HfTi₃S₂Se₄Te₂ in Cm by vdW-DF-C09 (remark: doubtful: it includes the strain energy of another functional's geometry) → mixing enthalpy with respect to Pm Hf₂SSe₂Te and Pm Ti₂SSe₂Te 14.08 meV/atom
HfTiSSe₂Te in Pm by PET-MAD-S 1.6 (machine-learned potential) (remark: doubtful: it includes the strain energy of another functional's geometry) → mixing enthalpy with respect to Pm Hf₂SSe₂Te and Pm Ti₂SSe₂Te 4.944 meV/atom